DFT results

r2SCAN+rVV10 run on LiH (space group Fm-3m) finished: magnetic moment per atom = 0.00 Bohr magnetons per atom
DFT-r2SCAN run on Ba₃Si₂S (space group Cmmm) finished: magnetic moment per atom = 0.00 Bohr magnetons per atom
DFT-r2SCAN run on potassium copper zirconium selenide KCuZrSe₃ (space group Cmcm) finished: magnetic moment per atom = 0.00 Bohr magnetons per atom
DFT-PBEsol run on cobalt aluminum antimonide CoAlSb (space group F4̄3m) finished: magnetic moment per atom = 0.00 Bohr magnetons per atom
DFT-PBEsol run on Au4Sn5 (space group R3m) finished: magnetic moment per atom = 0.00 Bohr magnetons per atom
DFT-HSE06 run on potassium beryllium antimonide KBeSb (space group P4/nmm) finished: magnetic moment per atom = 0.00 Bohr magnetons per atom
DFT-HSE06 run on SrMgSbH (space group P3m1) finished: magnetic moment per atom = 0.00 Bohr magnetons per atom
DFT-r2SCAN run on intermetallic PtGa (space group P6₃/mmc) finished: magnetic moment per atom = 0.00 Bohr magnetons per atom
r2SCAN+rVV10 run on magnesium indium tin phosphide MgIn₂SnP₄ (space group I4̄2m) finished: magnetic moment per atom = 0.00 Bohr magnetons per atom
DFT-r2SCAN run on NaRbSiO₃ (space group P2₁) finished: magnetic moment per atom = 0.00 Bohr magnetons per atom
DFT-r2SCAN run on lithium hexafluoroaluminate (Li₃AlF₆) (space group R3) finished: magnetic moment per atom = 0.00 Bohr magnetons per atom
DFT-r2SCAN run on sodium calcium aluminum hydride NaCaAlH₆ (space group F4̄3m) finished: magnetic moment per atom = 0.00 Bohr magnetons per atom
DFT-r2SCAN run on barium hydroxide iodide (Ba(OH)I) (space group R3m) finished: magnetic moment per atom = 0.00 Bohr magnetons per atom
r2SCAN+D4 run on LaThO2(IO4) (space group Pc) finished: magnetic moment per atom = 0.00 Bohr magnetons per atom
DFT-r2SCAN run on molybdenum iron phosphide MoFeP₂ (space group P6₃/mmc) finished: magnetic moment per atom = 0.00 Bohr magnetons per atom
r2SCAN+rVV10 run on CLYC (Cs₂LiYCl₆) (space group P3̄m1) finished: magnetic moment per atom = 0.00 Bohr magnetons per atom